Computed values

fluorinated wurtzite ZnO (10-10) surface with an F coverage of 11.9 nm⁻², reaction Zn* + 2 F* + 2 HCOOH(g) → Zn vacancy + Zn(HCOO)2(g) + 2 HF(g) at a top Zn atom (originally bonded to 4 F and 1 O), surface area of 1.34 nm² per cell / rev-vdW-DF2//r2SCAN+rVV10 (remark: r2SCAN+rVV10 missed its lab check on which materials etch; the surface is metastable, as it has a lower form) / ΔE_rxn per atom removed (overall reaction) 1.87 eV
wurtzite GaN with Zn on 8.33% of the cation sites and Zr on 8.33% of the cation sites, stress-free, one quasi-random Ga40Zn4Zr4N48 cell, single domain / GGA-PBEsol (remark: the same calculation in r2SCAN+rVV10 missed its lab check) / piezoelectric strain coefficient d33 5.3 pm/V / piezoelectric strain coefficient d31 -2.4 pm/V / piezoelectric strain coefficient d15 -3.7 pm/V / substrate-clamped piezoelectric response d33,f along c 3.77 pm/V